Calculated properties

Calculations on subsurface P interstitial at the Si-terminated TaSi2(10-12) surface (energetically most favourable site up to 2.15 Å into the slab, at 1.0 P atoms per square nanometre) with rev-vdW-DF2 (remark: a host atom moved far off its site; metastable, as a structure with a displaced host atom lies over 1 eV lower) yield a P height above the topmost atoms of the clean surface of -2.25 Å, a nearest-neighbor P–Si distance of 2.25 Å, a nearest-neighbor P–Ta distance of 2.32 Å and a Bader charge on P of -1.36 e.